## Y<sub>2</sub>CI<sub>2</sub> in P-3m1, No. 164, nanosheet, 2 ML
HSE06+D3 results
cleavage energy E<sub>cl</sub>: 0.2 J m⁻²